First-principles data

[GGA-PBE] ordered Hg0.5Zn0.5Se (P63mc), (10-10) surface plane, 7.3 Å film: ionization energy = 5.43 eV
[HSE06 hybrid DFT] HfTiCo2Sb2 (R3m), (11-20) surface, 6.3 Å film: CBM depth below vacuum = 3.78 eV
[r2SCAN meta-GGA] SnSi2Ge3 (P3m1), neutral O_i center, 24-atom cell, from the pure elements: E_form = -2.35 eV
[GGA-PBE] ordered Cd0.5Zn0.5S, (11-20)-oriented film, about 8 Å thick (on the ordered crystal's own axes): theoretical Eg = 2.21 eV
[GGA-PBEsol] Pb6SSe3Te2 (P3m1), In substituting for Pb (site 6 of 6), 1 in 18: substitution energy E_sub = 0.53 eV
[PET-OMat-S+D3(BJ) (machine-learned potential)] ordered Ga0.2Al0.8As0.2Sb0.8 (P1): heat of formation = -0.12 eV/atom
[DFT-LDA] delta-Al3Ni2, (0001) surface plane, 19.7 Å film: density of states within about 0.2 eV of the Fermi energy = 0.249 states/eV per atom
[GGA-PBE] fluorite-type Ga2Au, (111) surface plane, 7.2 Å film: γ_surf = 0.59 J m⁻²
[PBE+D3(BJ)] ordered BiI0.75Br0.25 (Cm), Si_Bi center (site 3 of 4), 1 in 12: total magnetization of the cell = 0.999 μB, largest on-site spin moment = 0.163 μB
[r2SCAN meta-GGA] PtTe (P63/mmc), (10-10) surface plane, 18.3 Å film: work function = 4.77 eV
[GGA-PBEsol] FeCo (R-3m), (10-10) surface plane, 3.6 Å film (remark: doubtful): density of states within about 0.2 eV of the Fermi energy = 1.206 states/eV per atom, spin polarization ratio near the Fermi energy = -65.75 %
[GGA-PBEsol] MoGeSi (I4mm), (100) surface plane, 8.1 Å film: work function = 4.80 eV
[DFT-LDA] 1T-TaS2: density of states within about 0.4 eV of the Fermi energy = 0.464 states/eV per atom
[PBE+D3] CdO (P42/mnm), (100) surface plane, 9.2 Å film (remark: doubtful: it includes the strain energy of another functional's geometry): γ_surf = 0.81 J m⁻²; vs measured: CdO (Fm-3m): mean surface energy = 0.5 J/m² (rough surface enthalpy from heat of dissolution of powder, heat of solution calorimetry)
[HSE06@PBE] ordered Mg0.5Zn0.5O (P4/mmm), (110) surface plane, 10.6 Å film: CBM depth below vacuum = 2.85 eV
[PET-MAD-S 1.6 (machine-learned potential)] Al3MgB8 (P6/mmm): heat of formation = -0.12 eV/atom
[GGA-PBEsol] stishovite (SiO2), (001) surface plane, 6.7 Å film: ionization energy = 6.85 eV; vs measured: SiO2 (amorphous): ionisation energy = 9.4 eV
[GGA-PBE] TlBiSeTe (R3m) (remark: doubtful: the gap is so narrow that the bands may be inverted): effective mass of electrons = 0.10 m_e
[MACE-MPA-0 (machine-learned potential)] ordered AlSb0.5As0.5 (P-4m2): Debye temperature ΘD from the average sound velocity = 299.0 K
[PET-OMat-S (machine-learned potential)] Ni2PtFe (Pmmm): compression modulus = 188 GPa
[r2SCAN meta-GGA] Co2AsSb (Cm), (010) surface, 16.4 Å film: theoretical Eg = 0.00 eV
[PET-OMat-S (machine-learned potential)] Mg2SnSiN4 (I-4), Ga substituting for Si, under +3% of biaxial strain in the (001) plane, 1 in 4: substitution energy E_sub = 3.43 eV
[GGA-PBEsol] CuAgCo (P3m1), (11-20) surface plane, 6.6 Å film (remark: not the ground state): theoretical Eg = 0.00 eV
[GGA-PBEsol] Pb3S2Se (P-3m1), neutral S-on-Se antisite, 36-atom cell: average displacement of first-nearest-neighbor atoms away from the defect site = -0.061 Å, largest displacement of a host atom = 0.061 Å